| Crystal | Space group | System | Theory | Remark | Substitution energy [eV] |
|---|---|---|---|---|---|
| In2S | R-3m | Cd substituting for In (3-fold site), 1 in 16 | optB88-vdW | doubtful: it includes the strain energy of another functional's geometry | -0.22 |
| MgCd₂Hg₄Te₇ | P1, triclinic | Hg-site Al (AlHg) (site 2 of 4), 1 in 8 | HSE06 | doubtful | 0.24 |
| In2GaPAs2 | P1 | Ge substituting for P, 1 in 6 | WC | doubtful: it includes the strain energy of another functional's geometry | 1.22 |
| BeAs₂ | C2/c, monoclinic | As-site P (PAs) (site 2 of 5), 1 in 16 | LAK | doubtful: it includes the strain energy of another functional's geometry | -0.11 |
| CaSiN2 | I-42d | Sb substituting for Si, 1 in 16 | HSE06 | - | 6.57 |
| HfPd2Ag | P4/mmm | Ta substituting for Hf, 1 in 8 | MS-B86bl | doubtful: it includes the strain energy of another functional's geometry | 1.59 |
| WMoS2Te2 | R3m | Cr substituting for Mo, 1 in 4 | PET-OMat-S (machine-learned potential) | doubtful: it includes the strain energy of another functional's geometry | 0.69 |
| CaYAgS₃ | C2/m, monoclinic | S-site P (PS) (next to 4 Ag and 2 Y), 1 in 18 | PBEsol | doubtful: it relaxed to a cell whose proportions differ from the given one's by over 8% | 1.47 |